Compound	Case	Functional	Remark	log10 of an upper bound on the high-pressure rate constant in s⁻¹ at 200 °C	log10 of an upper bound on the high-pressure rate constant in s⁻¹ at 300 °C	log10 of an upper bound on the high-pressure rate constant in s⁻¹ at 400 °C
gas-phase reaction GeH3(OMe) → GeH3 + OMe	-	a collision-limit estimate on r²SCAN-D4//PBE0-D3(BJ)	not checked against measurements	-18.8	-12.4	-7.9
gas-phase reaction SnCl2(NHMe2) → SnCl2 + HNMe2	-	a collision-limit estimate on ωB97M(2)//PBE0-D3(BJ)	not checked against measurements	5.9	8.1	9.6
gas-phase reaction Cu(guan)2 → Cu(guan) + guan	guan: N,N'-diisopropyl-2-dimethylamidoguanidinato	a collision-limit estimate on r²SCAN-D4//PBE0-D3(BJ)	not checked against measurements	-12.4	-6.5	-2.4
gas-phase reaction WCl5(OEt) → WCl5 + OEt	-	a collision-limit estimate on CCSD(T)//PBE0-D3(BJ)	not checked against measurements; spin-orbit coupling is treated only roughly	-11.2	-5.8	-2.0